HSE06-D3(BJ)//r²SCAN+rVV10 gives the reaction O-H* + O-Mg(C5H5)* → (O)2Mg* + CpH (later ligand exchange; following O-H* + MgCp2 → O-Mg(C5H5)* + CpH; the grafted Mg is bonded to two O and one OH of the surface) on hydroxylated monoclinic HfO2(-111), with 2.3 terminal OH and 2.3 bridging OH per nm² (1.31 nm² cell) (remark: r2SCAN+rVV10 missed its lab check on barriers) a barrier height ΔE‡ of 1.41 eV, a reverse barrier from the adsorbed products of 0.04 eV and an overall barrier Eb (biggest climb from any state to a downstream state, up to and including desorption) of 2.70 eV.